At the AM05 level, a tellurium dopant on an aluminum site in MgAl2O4 in Cmcm, orthorhombic (on 1 of 12 sublattice sites) (remark: doubtful: it includes the strain energy of another functional's geometry) shows a substitution energy of 9.33 eV. According to PET-OMAD-S (machine-learned potential), a selenium dopant on a carbon site (next to 4 Mo and 2 W) in WMoC2 in Imm2, orthorhombic (on 1 of 16 sublattice sites) has a substitution energy of 2.84 eV. According to MS0, a copper dopant on a silver site (site 1 of 3) in Pd2Ag5 in C2/m, monoclinic (on 1 of 20 sublattice sites) (remark: doubtful: it includes the strain energy of another functional's geometry) has a substitution energy of 0.24 eV. At the rVV10 level, a phosphorus dopant on a sulfur site (next to 3 Bi) in Bi3SbS3Te3 in Cm, monoclinic (on 1 of 9 sublattice sites) shows a substitution energy of 1.66 eV. At the r2SCAN level, a tin dopant on a lead site (site 2 of 2) in Pb4CdTe5 in C2/m, monoclinic (on 1 of 12 sublattice sites) shows a substitution energy of 0.51 eV. According to r2SCAN+SOC, a tin dopant on a hafnium site (4-fold site) in Hf3Ge2 in P4/mbm, tetragonal (on 1 of 18 sublattice sites) (remark: doubtful: it includes the strain energy of another functional's geometry) has a substitution energy of 2.04 eV. According to r2SCAN, an indium dopant on a magnesium site in MgPtAgGa in F-43m, cubic (on 1 of 8 sublattice sites) (remark: doubtful) has a substitution energy of 0.96 eV. According to HSE06+D3(BJ), Zr substituting for Hf in 1T-HfTe2 in P-3m1 (1 in 9) has a substitution energy of -0.19 eV. At the rMS-RPBEl level, S substituting for O (5-fold site) in Mg6ZrO8 in Fm-3m (1 in 32) (remark: doubtful: it includes the strain energy of another functional's geometry) shows a substitution energy of 3.46 eV. At the rMS-RPBEl level, Al substituting for Hg (next to 4 Te) in Hg2Zn5Se2Te5 in P1 (1 in 4) (remark: doubtful: it includes the strain energy of another functional's geometry) shows a substitution energy of 0.25 eV. According to HSE06, a sodium dopant on a gallium site in chalcopyrite CuGaS2 in I-42d, tetragonal (on 1 of 8 sublattice sites) (remark: doubtful: it includes the strain energy of another functional's geometry) has a substitution energy of 2.30 eV. According to MACE-MPA-0 (machine-learned potential), a nickel dopant on a copper site in BaCuSn in P-6m2, hexagonal (on 1 of 8 sublattice sites) has a substitution energy of 0.03 eV. At the PBEsol level, a lead dopant on a tin site (site 1 of 3) in Ca2IrPd3Sn4 in P-4m2, tetragonal (on 1 of 16 sublattice sites) shows a substitution energy of 0.72 eV. At the r2SCAN level, a lead dopant on a tin site (5-fold site) in Sr2Rh4Sn3Sb in C222, orthorhombic (on 1 of 9 sublattice sites) shows a substitution energy of 0.73 eV. At the r2SCAN level, an antimony dopant on a germanium site in cristobalite-type GeO2 in P4_12_12, tetragonal (on 1 of 8 sublattice sites) (remark: doubtful) shows a substitution energy of 2.51 eV. At the r2SCAN+D4 level, Hg substituting for Ga in CaGa2As2 in P63/mmc (1 in 28) (remark: doubtful) shows a substitution energy of 0.73 eV. At the r2SCAN-L level, P substituting for Se (next to 6 Pb) in Pb4SnS3Se2 in Cm (1 in 6) (remark: doubtful: it includes the strain energy of another functional's geometry) shows a substitution energy of 1.84 eV. According to PET-OMat-S (machine-learned potential), a barium dopant on a lanthanum site (next to 4 La and 12 Pt) in La3YPt8 in Cm, monoclinic (on 1 of 9 sublattice sites) has a substitution energy of 1.11 eV. At the HSE06 level, a cobalt dopant on a palladium site (site 1 of 4) in Pd9Au2Zn in P4/mmm, tetragonal (on 1 of 18 sublattice sites) (remark: doubtful: it includes the strain energy of another functional's geometry) shows a substitution energy of -1.01 eV. At the HSE06 level, a boron dopant on a germanium site in chalcopyrite ZnGeAs2 (on 1 of 8 sublattice sites) (remark: doubtful: it includes the strain energy of another functional's geometry) shows a substitution energy of 1.49 eV. At the PBEsol level, an indium dopant on a scandium site in wolframite-type ScNbO4 (on 1 of 4 sublattice sites) shows a substitution energy of 5.17 eV. According to PBEsol, a silicon dopant on a gallium site (site 2 of 3) in Sr2Ga3Al in P-6m2, hexagonal (on 1 of 12 sublattice sites) (remark: doubtful) has a substitution energy of -0.23 eV. At the HSE06 level, a platinum dopant on a gold site in AuCu5Zn2 in Pbam, orthorhombic (on 1 of 4 sublattice sites) shows a substitution energy of -0.87 eV. At the SevenNet-0+D3(BJ) (machine-learned potential) level, a silicon dopant on a bismuth site in tetradymite (Bi2Te2S) (on 1 of 14 sublattice sites) shows a substitution energy of 0.94 eV.